Simulation summary

crystal & space group & case & theory & volume per atom [Å³ per atom] \\
\hline
cubic AgTeF6 & Fm-3m, #225 & +1.6% equibiaxial strain in (111) & MS-B86bl & 21.0 \\
orthorhombic titanium zinc silicide (TiZnSi) & Cmcm, #63 & - & LDA & 14.2 \\
tetragonal Ga2GeSe & I-42d, #122 & external pressure of 6 GPa & PBEsol & 21.7 \\
LaZn4In & Cmmm & - & PBEsol & 18.9 \\